First-principles data

compound & symmetry & case & functional & remark & result \\
\hline
an extra Sn atom in amorphous Al2O3 & - & charge +2, Fermi level at mid-gap, mean over cells' lowest sites & DD-PBE0 on r2SCAN geometries & not checked against measurements; a learned potential made the glass; this method may prefer other sites & solution energy (against a free Sn atom) -2.66 eV \\
bond-switching model of amorphous SiO$_{2}$ at normal density & - & one H2 molecule, most stable location in one simulation box, center-to-nearest-atom distance in undisturbed glass: 2.83 Å, shortest contact: H···O 2.53 Å & rev-vdW-DF2 on r2SCAN+rVV10 geometries & not checked against measurements; the glass is a bond-switching model & solution energy (from the free gas, negative if bound) -0.11 eV \\
ZrSiO$_{4}$ glass & - & one He atom, most stable location in one simulation box, center-to-nearest-atom distance in undisturbed glass: 2.71 Å, shortest contact: He···O 2.72 Å & r2SCAN on r2SCAN+rVV10 geometries & not checked against measurements; a learned potential made the glass & solution energy (from the free gas, negative if bound) 0.08 eV \\
HfN & Fm-3m & Pt on Hf's site, rich limits set by the pure elements or spontaneous vacancies, ignoring other compounds & r2SCAN meta-GGA & not checked against measurements & solution energy (Hf-rich, Pt from bulk Pt) 4.20 eV; solution energy (N-rich, Pt from bulk Pt) 3.31 eV \\